Calculated properties

At the rev-vdW-DF2 level, PhEt adsorbed on Ru(0001) (PhEt: ethylbenzene) shows a d_min(C–Ru), adsorbate C to surface Ru of 2.14 Å and a longest C-C bond length in the adsorbate of 1.53 Å.